PF<sub>3</sub>_ad on the RhAl(110) facet terminated by both Al and Rh in the presence of 11.9 preadsorbed aluminum atoms per nm², simulation cell of 1.01 nm² in the surface plane / rev-vdW-DF2 / shortest bond from adsorbate P to surface Al 2.40 Å / longest F-P bond length within the adsorbate 1.59 Å